DFT results

| Crystal | System | Method | Remark | r(Ru···O) of the scissile bond in the transition structure [angstrom] | Imaginary frequency of the transition state (magnitude, rigid slab) [1/cm] | net Bader charge of the adsorbate at the transition state [e] | Zero-point energy correction to the forward activation energy [eV] |
|---|---|---|---|---|---|---|---|
| surface reaction Ru(acac)2(CO)$_{2}$* -> Ru(acac)(CO)$_{2}$* + acac* on the (0001) surface of Ru precovered with 5.0 O per nm² | 1.59 nm² cell, acac: acetylacetonate | rev-vdW-DF2 | a lower path may have been missed; DFT didn't follow the whole path | 2.20 | 53 | -0.69 | -0.01 |